Calculated properties

- Nb3In0.25Bi0.75 in Pm-3n, chemically disordered alloy: r²SCAN mixing energy 4.8 meV/atom, interaction parameter 0.102 eV per shared site, density 10.09 g/cm³, volume above Vegard's law 0.3 %
- high-temperature La2WO6, substitutional chlorine impurity at the oxygen site, 2a site at x = 0, y = 0.45, z = 0.54, growth conditions giving the lowest defect formation energy: r²SCAN with HSE06 band edges (remark: further charges may be stable) formation energy with Fermi level at valence band top (charge +1) -1.80 eV, formation energy with Fermi level at valence band top (charge 0) 1.49 eV
- ordered GaSb0.5P0.5 in I-42d, phosphorus monovacancy: HSE transition level above valence band (+1/-1) 0.54 eV, transition level below conduction band (+1/-1) 1.06 eV, transition level above valence band (-1/-2) 1.56 eV, transition level below conduction band (-1/-2) 0.04 eV, transition level above valence band (-2/-3) 1.60 eV, transition level below conduction band (-2/-3) 0.00 eV
- ScAsS(102) in Pnma, terminated by As over S, from the bulk band edges: r²SCAN electron affinity 5.53 eV
- 1T-SnS2, antisite tin on the sulfur sublattice: r²SCAN+rVV10 with HSE06 band edges (remark: further charges may be stable) transition level above valence band (-1/-2) 2.28 eV, transition level below conduction band (-1/-2) 0.04 eV
- monoclinic ZrO2 in P21/c, C on O's site next to Si on Zr's site: HSE metastable transition level above valence band (-1/-2) 3.24 eV, metastable transition level below conduction band (-1/-2) 1.97 eV
- CoGeTe in Pbca, cobalt monovacancy, under the most favorable growth conditions for the defect: r²SCAN with HSE06 band edges formation energy with Fermi level in mid gap 1.86 eV
- HoCu4Ag(111) in F-43m, terminated by Ag over Cu and, on the other side, terminated by 3 Cu over Ho: r²SCAN mean surface energy 1.53 J/m², mean tensile surface stress averaged over directions 0.7 N/m